DFT (PBEsol) predicts that CsHgBiF6 [P312] has a ΔHf of -2.17 eV/atom.
PET-MAD-S 1.6 (machine-learned potential) predicts that Al5PAs4 [Imm2, orthorhombic] has a ΔHf of -0.64 eV/atom.
DFT-LDA gives Al5ScY4 [P4/mmm, tetragonal] (remark: doubtful: it includes the strain energy of another functional's geometry) a ΔHf of -0.46 eV/atom.
PET-OMat-S (machine-learned potential) predicts that BaMg2P2 [I4/mmm] has a ΔHf of -0.92 eV/atom.
SevenNet-l3i5 (machine-learned potential) gives ZnLa2SrO5 [I4/mcm, tetragonal] a ΔHf of -2.80 eV/atom.
DFT (PBEsol) predicts that Zr2YN3 [I4/mmm, tetragonal] has a ΔHf of -1.89 eV/atom.
WC predicts that ZnScTlSSe3 [P1] has a ΔHf of -0.75 eV/atom.
WC gives RhScGe [P-62m, hexagonal] (remark: doubtful: it includes the strain energy of another functional's geometry) a ΔHf of -1.04 eV/atom.
HSE06 hybrid DFT gives In3Al5 [Amm2, orthorhombic] a ΔHf of 0.18 eV/atom.
DFT (PBEsol) predicts that SnNbY [P4/nmm, tetragonal] has a ΔHf of -0.51 eV/atom.
HSE06 hybrid DFT gives Ga7N3Sb4 [R3, rhombohedral] a ΔHf of -0.02 eV/atom.
SOGGA gives HfZn3Mg3O8 [C2/m, monoclinic] (remark: doubtful: it includes the strain energy of another functional's geometry) a ΔHf of -2.25 eV/atom.
LAK gives Ga2NbMg [P4/mmm, tetragonal] a ΔHf of -0.23 eV/atom.
DFT (PBEsol) gives In2CO [R-3m] a ΔHf of -0.04 eV/atom.
r2SCAN meta-GGA gives Au3PSSe3 [Cm, monoclinic] a ΔHf of 0.01 eV/atom.
r2SCAN meta-GGA predicts that chalcopyrite cadmium germanium arsenide has a ΔHf of -0.16 eV/atom. Experiment gives it a formation enthalpy of -64.8 kJ/mol, or -0.168 eV/atom.
HSE06 hybrid DFT gives Rh2YB2C [I4/mmm, tetragonal] (remark: doubtful: it includes the strain energy of another functional's geometry) a ΔHf of -0.73 eV/atom.
DFT-LDA predicts that A15 Nb3Te has a ΔHf of -0.24 eV/atom.
RPA@r2SCAN predicts that Al2Pt2Rh [P-3m1, trigonal] has a ΔHf of -0.86 eV/atom.
DFT-LDA gives CoYC2 [Amm2, orthorhombic] a ΔHf of -0.45 eV/atom.
rVV10 predicts that Ta2CSe2 [R-3m, rhombohedral] has a ΔHf of -0.74 eV/atom.
r2SCAN meta-GGA gives Be2LiKP2 [P-3m1, trigonal] a ΔHf of -0.61 eV/atom.
vdW-DF2 gives AgRuHfY [P4mm, tetragonal] a ΔHf of -0.44 eV/atom.
DFT-LDA gives GaInTe5 [I-4, tetragonal] a ΔHf of -0.20 eV/atom.
DFT (PBEsol) gives TaTi2Ru [P4/mmm] a ΔHf of -0.36 eV/atom.
N12 predicts that Zr3Si [I4/mmm, tetragonal] has a ΔHf of -0.43 eV/atom. When Zr3Si (P42/n) is measured, the formation enthalpy is -52 kcal/mol (single crystal, 298.15 K).
MACE-MPA-0 (machine-learned potential) gives YPd6Al [P4/mmm] a ΔHf of -0.73 eV/atom.
HSE06 hybrid DFT predicts that Sc2ZnO [R3m, rhombohedral] has a ΔHf of -1.54 eV/atom.
r2SCAN+rVV10 gives epsilon-indium monoselenide (remark: doubtful: it includes the strain energy of another functional's geometry) a ΔHf of -0.65 eV/atom. When InSe (phase not stated) is measured, the formation enthalpy is -118 kJ/mol, or -0.6115 eV/atom (powder, 298.15 K, uncertainty 13 kJ/mol, auxiliary data not documented, oxygen combustion calorimetry).
PET-OMAD-S+D3(BJ) (machine-learned potential) gives Ba3As2Bi [P-62m] a ΔHf of -0.96 eV/atom.
DFT (PBEsol) gives CdZr4 [I4/mmm, tetragonal] a ΔHf of -0.08 eV/atom.
DFT (PBEsol) gives AlY3Mg2 [P-3m1, trigonal] a ΔHf of -0.23 eV/atom.